DFT results

Formula; Symmetry; Functional; Result
C2H6NiO6; P21/c, No. 14; r²SCAN+U+rVV10; "number of 3d electrons per nickel atom in filled states 8.2; centre of gravity of the occupied Ni 3d states with respect to the top of the valence band -1.94 eV; number of 1s electrons per hydrogen atom in filled states 0.5; centre of gravity of the occupied H 1s states with respect to the top of the valence band -6.36 eV; number of 2p electrons per carbon atom in filled states 2.0; centre of gravity of the occupied C 2p states with respect to the top of the valence band -6.10 eV"
Rh2MnIn; Fm-3m, No. 225; r2SCAN; "number of 4d electrons per rhodium atom in filled states 8.5; normalized first moment of the occupied Rh 4d projected density of states about EF -2.33 eV; number of 3d electrons per manganese atom in filled states 5.4; normalized first moment of the occupied Mn 3d projected density of states about EF -2.85 eV; number of 5s electrons per indium atom in filled states 1.2; normalized first moment of the occupied In 5s projected density of states about EF -6.46 eV"
HfCoSn; P-62m, No. 189; r2SCAN; "number of 5p electrons per tin atom in filled states 3.0; normalized first moment of the occupied Sn 5p projected density of states about EF -3.77 eV"
C8H28Cu2N12O6S6; P-1, No. 2; r²SCAN+rVV10; "number of 3d electrons per copper atom in filled states 9.8; centre of gravity of the occupied Cu 3d states with respect to the top of the valence band -1.44 eV; number of 2p electrons per carbon atom in filled states 1.8; centre of gravity of the occupied C 2p states with respect to the top of the valence band -7.26 eV; number of 2p electrons per oxygen atom in filled states 4.8; centre of gravity of the occupied O 2p states with respect to the top of the valence band -5.20 eV"
Sr3Ca2Al5Sn; P-6m2, No. 187; r2SCAN; "number of 3p electrons per aluminum atom in filled states 2.6; normalized first moment of the occupied Al 3p projected density of states about EF -2.29 eV; number of 5s electrons per tin atom in filled states 1.7; normalized first moment of the occupied Sn 5s projected density of states about EF -6.71 eV; number of 5p electrons per tin atom in filled states 4.1; normalized first moment of the occupied Sn 5p projected density of states about EF -1.21 eV"
Tl2TeCl6; Fm-3m; r²SCAN+rVV10; "number of 3p electrons per chlorine atom in filled states 5.4; centre of gravity of the occupied Cl 3p states with respect to the top of the valence band -2.33 eV"
SrCa2Zn; P4mm, No. 99; r2SCAN; "number of 3d electrons per zinc atom in filled states 10; normalized first moment of the occupied Zn 3d projected density of states about EF -7.11 eV"
ZrOSCl6; P21/c, No. 14; r²SCAN+rVV10; "number of 3p electrons per chlorine atom in filled states 5.3; centre of gravity of the occupied Cl 3p states with respect to the top of the valence band -1.49 eV"